Calculated properties

Formula & Symmetry & Method & Result \\
\hline
La$_{6}$SbO$_{12}$ & R-3, no. 148 & r2SCAN & 5p orbital population per Sb atom (occupied states) 1.1; centroid of the occupied Sb 5p PDOS (E$_{F}$ = 0) -3.70 eV; 2p orbital population per O atom (occupied states) 4.8; centroid of the occupied O 2p PDOS (E$_{F}$ = 0) -1.33 eV \\
ordered GeSe$_{0.25}$S$_{0.75}$ & P-1, no. 2 & r2SCAN+rVV10 shifted to the HSE06 gap & RI at 589 nm (vibration direction 50° from a) 3.90; real part of the refractive index at 589 nm with the electric field 43° off the b axis 3.98; principal index of refraction at λ = 589 nm with vibration direction 29° from c 4.06 \\
MnAgAu$_{2}$ & P4/mmm, no. 123 & r2SCAN & logarithmic volume derivative of the magnetic moment 0.25; bulk modulus B 119 GPa \\
Ba2MgAg4Ge3 & P-4m2 & r2SCAN & lightness (L*) 77; redness (a*) 1; yellowness (b*) 10; C* 10 \\